Calculated properties

1. NiIn4 (space group I4_1/amd), lattice fixed to that of AuIn4: PBEsol density of states within about 0.2 eV of the Fermi level 0.488 states/eV per atom